Calculated properties

Q: What does PBEsol give for Ru at the Ti position in B11 TiAu in P4/nmm, no. 129 (on 1 of 16 sublattice sites)?
A: The substitution energy E_sub is 1.17 eV.

Task: estimate the PBEsol+SOC result for the CeGaO3 (001) surface in Pnma, no. 62 (8.1-Å-thick slab).
Answer: work function 3.39 eV

Task: estimate the r2SCAN result for CuNi2AlTe4 in I-4, no. 82.
Answer: average volume per atom 25.0 Å³/atom

Task: estimate the PBEsol result for the Rh2CoAl (11-20) surface in P3m1, no. 156 (4.0-Å-thick slab).
Answer: surface energy σ 2.44 J/m^2

Task: estimate the PBEsol+D3(BJ) result for the HgZn4S3Te2 (11-20) surface in R3m, no. 160 (6.1-Å-thick slab).
Answer: surface energy σ 0.62 J/m^2

Q: What does optB88-vdW give for RbCuTe3 in C2/c, no. 15 (remark: doubtful: it includes the strain energy of another functional's geometry)?
A: The E_f is -0.36 eV/atom.

Q: What does HSE06 give for a neutral Ta-on-Mo antisite (next to 4 Mo and 4 Ta) in Ta5Mo3 in Pmm2, no. 25 (Mo-rich limit, 32-atom supercell) (remark: doubtful: it includes the strain energy of another functional's geometry)?
A: The defect formation enthalpy ΔH_f is 0.36 eV.

Task: estimate the HSE06+D3(BJ) result for P at the S position in HfSSe in P-1, no. 2 (on 1 of 12 sublattice sites).
Answer: computed widest DOS gap near the Fermi level E_F 1.258 eV and computed energy of the lowest unoccupied state relative to the highest occupied state 0.000 eV

Q: What does PET-OMat-S (machine-learned potential) give for Hg at the Cu position in chalcopyrite CuInTe2 (on 1 of 10 sublattice sites)?
A: The substitution energy E_sub is 0.33 eV.

Q: What does HISS give for a (100) film of TiCoPtGa (about 10 Å thick)?
A: The work function is 4.39 eV.

Task: estimate the BEEF-vdW result for VFe2Pd6 in Fmmm (remark: doubtful: it includes the strain energy of another functional's geometry).
Answer: E_f -0.15 eV/atom

Measurements on undoped MgGeP2 (sphalerite, F-43m) find a band gap of 2.0 eV.
Q: What does HSE06 give for Ir at the Mg position in chalcopyrite MgGeP2 (on 1 of 10 sublattice sites)?
A: The computed widest DOS gap near the Fermi level E_F is 0.968 eV and the computed energy of the lowest unoccupied state relative to the highest occupied state is 0.000 eV.

Task: estimate the LDA+U result for LiLa2FeO6 in R-3, no. 148 (remark: not the ground state).
Answer: largest local magnetic moment (spin contribution) 2.909 μB

Task: estimate the PBEsol result for a neutral vacant Sc site (site 2 of 2) in MgSc2HfN4 in P2/m, no. 10 (32-atom simulation cell).
Answer: N(E) within ~0.4 eV of E_F 0.363 states/eV per atom

Task: estimate the PBEsol result for Sn2Si3GeSe12 in P1, no. 1.
Answer: average volume per atom 27.0 Å³/atom

Q: What does PET-OMAD-S (machine-learned potential) give for the (010) surface of Nb2C in Pnma (6.1 Å film)?
A: The surface energy σ is 3.13 J/m^2.

Task: estimate the HSE06 result for Sr3IrN3 in P63/m, no. 176.
Answer: N(E) within ~0.4 eV of E_F 0.413 states/eV per atom

Task: estimate the PBEsol result for a neutral Ru-on-Co antisite in Ti3TaRu3Co in P4mm, no. 99 (32-atom cell, μ_i = μ_i(pure element)).
Answer: defect formation enthalpy ΔH_f -0.57 eV

Task: estimate the r2SCAN result for Ta substituting for Zr in Zr2PdAl in P4/mmm (1 in 16).
Answer: N(E) within ~0.4 eV of E_F 0.699 states/eV per atom

Task: estimate the PBEsol result for the Ta2WMo6 (100) surface in C2/m, no. 12 (12.2-Å-thick slab).
Answer: surface energy σ 3.40 J/m^2

Task: estimate the PBEsol result for Ca2CdPAs in Cmc21, no. 36 (remark: doubtful).
Answer: ε(0) 17.7

Q: What does mBEEF give for a neutral Pd vacancy in YPdAl5 in P4/mmm (28-atom cell, from the pure elements) (remark: doubtful: it includes the strain energy of another functional's geometry)?
A: The defect formation enthalpy ΔH_f is 3.43 eV.

Task: estimate the HSE06 result for RbNaMg2P2 in P4mm.
Answer: a 4.368 angstrom and c 7.938 angstrom

Task: estimate the HSE06 result for the CaIn2SnBi2 (110) surface in Pmc21, no. 26 (12.7-Å-thick slab).
Answer: work function 3.21 eV